Computed values

OH-terminated α-cristobalite SiO$_2$(101) with 4.9 single Si-OH groups per nm², band of the Si-H stretch of SiH3 bonded to O (2 modes per cell) at the reacting site after the step Hf-O-H* + SiH3(NiPr2) → Hf-O-SiH3* + HNiPr2 (earlier: HfCl4 binds at O-H and loses Cl as HCl, then H2O replaces the grafted group's Cl with OH, releasing HCl (three times)), in-plane cell area of 1.6 nm² / r2SCAN+rVV10 (remark: the product may have lower forms) / average interatomic distance in the bonds that stretch 1.482 Å / Cartesian IFC between the bonded atoms in the bond direction 16.7 eV/Å²
otherwise H-passivated Si(001)-(2×1) surface, band of the antisymmetric Si-Cl stretch of Cl bonded to Si (one mode per cell) at the reacting site after the step SiCl2(g) → SiCl2* (at the two atoms of one dimer (bare Ge and bare Ge)), in-plane cell area of 2.4 nm² / r2SCAN+rVV10 (remark: the product may have lower forms) / average interatomic distance in the bonds that stretch 2.049 Å / Cartesian IFC between the bonded atoms in the bond direction 14.9 eV/Å²
AlN(10-10), with one NH2 on each top Al and one H on each top N, band of the antisymmetric C-H stretch of CH3 bonded to Si (6 modes per cell) at the reacting site after the step N-H* + SiMe3(NMe2) → N-SiMe3* + HNMe2, 0.9 nm² cell / r2SCAN+rVV10 (remark: the product may have lower forms) / average interatomic distance in the bonds that stretch 1.095 Å / Cartesian IFC between the bonded atoms in the bond direction 29.9 eV/Å²
β-Si$_3$N$_4$(0001) (NH$_2$: 6.0 nm⁻², NH: 6.0 nm⁻²), band of the symmetric C-H stretch of CH3 bonded to N (mixed with the C-H stretch of CH2 bonded to C and N; one mode per cell) at the reacting site after the step N-H* + Hf(NEtMe)4 → N-Hf(NEtMe)3* + HNEtMe, in-plane cell area of 1.5 nm² / rev-vdW-DF2 (remark: the product may have lower forms) / average interatomic distance in the bonds that stretch 1.112 Å